formula & symmetry & method & net moment [μB per atom] \\
\hline
Eu (europium) & P6_3/mmc, #194 & HSE12s & 7.45 \\